Computed values

Compound  Space group  System  Functional  Remark  Result
Pt₅Ga₃  Cmmm, #65  -  DFT-r2SCAN  -  net moment 0.00 μB/atom
Ca₂(CN₂)I₂  C2/m, #12  -  rev-vdW-DF2  -  net moment 0.00 μB/atom
Ba₂SbI  I4₁/amd, #141  -  r2SCAN+rVV10  -  density 4.88 g/cm³; cohesive energy 3.83 eV/atom
KBaCu₂As₂  P-3m1, #164  wavelength: 633, thickness: 10  DFT-r2SCAN  -  least plasma energy over polarisations 0.10 eV; ratio of the second-greatest to the greatest of the three principal plasma energies 1; reflectance at 633 nm 39 %; plasmonic quality −ε1/ε2 at 633 nm 0.00; lightness L* 57; redness a* 17
Na₂LaPdBi₄  P4/nmm, #129  -  r2SCAN+rVV10, from the Fermi surface  -  mean plasma frequency 4.81 eV
Li2LaTe2  P-3m1  -  DFT-r2SCAN  -  density 4.94 g/cm³; energy above competing phases 61 meV/atom; cohesive energy 3.72 eV/atom; states at Fermi level 0.43 per eV per atom
Ni₂PtGa₃  Cmmm, #65  -  DFT-r2SCAN  -  net moment 0.00 μB/atom
Na₂HgS₂  P2₁/c, #14  -  r2SCAN+rVV10  -  net moment 0.00 μB/atom
Sm₂LuV₃O₁₂  I4₁/a, #88  -  DFT-r2SCAN  without LO-TO splitting  top optical phonon 880 cm-1
Ge₃Cl₄F₄  C2, #5  -  DFT-HSE06  -  calculated band gap 3.74 eV
Sr₃O₂(O₂)  Imm2, #44  -  DFT-r2SCAN  -  volume 16.6 Å³/atom
In₂GaS₃  Cm, #8  -  DFT-HSE06  -  net moment 0.00 μB/atom